compound  system  theory  mixing enthalpy ΔH_mix with respect to HfZrSe4 and HfZrS4 in the same 2D structure [meV/atom]
ordered Hf0.5Zr0.5Se0.5S1.5  two-dimensional crystal  PET-OMAD-S+D3(BJ) (machine-learned potential)  0.188